Calculated properties

MN15 run on ordered LaCsSe0.5S0.5Te (Pm) finished: calculated energy band gap = 3.21 eV
HSE run on Rh2Ga2Ge (rhodium gallium germanide) (P-3m1), (10-10) surface, thickness t = 3.6 Å finished: D(E) averaged from about 0.2 eV below to about 0.2 eV above EF = 0.535 states/eV per atom
vdW-DF3-opt2 run on intermetallic NbRh5In4 (P4/mmm) finished: D(E) averaged from about 0.2 eV below to about 0.2 eV above EF = 0.565 states/eV per atom
r²SCAN run on C15 TaV2 (Fd-3m), Nb substituting for Ta, 1 in 8 finished: substitution energy = 0.20 eV
r²SCAN run on TiMn2Sb (titanium manganese antimonide) (Fm-3m), Pb_Sb, 1 out of 8 (remark: doubtful) finished: D(E) averaged from about 0.4 eV below to about 0.4 eV above EF = 0.609 states/eV per atom, DOS spin polarization near EF = -33.46 %, net spin magnetization integrated over the cell = 37.25 Bohr magnetons, largest local spin magnetic moment μ_spin = 2.996 Bohr magnetons
r²SCAN run on GaAs (gallium arsenide) (P42/mnm), (100) surface, thickness t = 13.8 Å finished: electron affinity χ = 3.98 eV; vs experiment: GaAs (F-43m): electron affinity = 4 eV (single crystal, (100) face, photoemission yield spectroscopy)
HSE run on V3Cr5 (P4/mmm), (110) surface, 6.1 Å film finished: calculated energy band gap = 0.00 eV
vdW-DF2 run on SrNbNO2(100) surface (I4cm), thickness t = 11.1 Å finished: electron affinity χ = 3.12 eV
HSE run on LaTaO4 (lanthanum tantalum oxide) (I41/a), (001) surface, thickness t = 11.5 Å finished: calculated Eg (direct) = 5.916 eV
HSE run on intermetallic Ti3Rh2In3 (P-62m) finished: D(E) averaged from about 0.4 eV below to about 0.4 eV above EF = 0.352 states/eV per atom
vdW-DF3-opt2 run on Pd3V2S8, sheet finished: calculated largest energy gap near the Fermi level = 1.778 eV, calculated energy of the lowest unoccupied state relative to the highest occupied state = 1.778 eV
GGA-PBEsol run on Sc2In2GaN5 (Immm), (010) surface, 6.8 Å film finished: electron affinity χ = 3.58 eV
HSE run on RuInO4 (ruthenium indium oxide) (P2/c), (001) surface, thickness t = 10.4 Å (remark: not the ground state) finished: largest local spin magnetic moment μ_spin = 1.703 Bohr magnetons
r²SCAN run on Mg3Pd4Sb (magnesium palladium antimonide) (R-3m), As_Sb, 1 out of 4 finished: cell parameter a = 4.507 Å, length of lattice vector c = 22.09 Å, average distance from the impurity site to the 8 nearest atoms = 2.706 Å, volumetric strain based on volume per atom = -1.129 %
r²SCAN run on stannite Cu2MnSnSe4 (I-42m), Sb_Sn, 1 out of 4 finished: cell parameter a = 5.773 Å, length of lattice vector c = 11.43 Å, average distance from the impurity site to the 4 nearest atoms = 2.686 Å, volumetric strain based on volume per atom = 0.469 %
HSE run on intermetallic Ti2Mo (I4/mmm) finished: D(E) averaged from about 0.4 eV below to about 0.4 eV above EF = 1.033 states/eV per atom